First-principles data

polar orthorhombic HfO2 (#29), titanium substituting for hafnium next to zirconium substituting for hafnium (Ti_Hf–Zr_Hf), charge -2, spin 1, about C1 symmetry, nucleus: Hf with 7 O at 2.06 to 2.22 Å, 3.45 Å from the atom with the most spin by HSE (remark: hardly checked against measurements for such a metal; the electron may be partly the host's own; the isotropic part lacks core polarization) → ¹⁷⁷Hf A-tensor eigenvalue of smallest magnitude 3.43 MHz, ¹⁷⁷Hf principal hyperfine coupling constant (middle by magnitude) 3.82 MHz, largest-magnitude principal value of the ¹⁷⁷Hf hyperfine tensor 3.86 MHz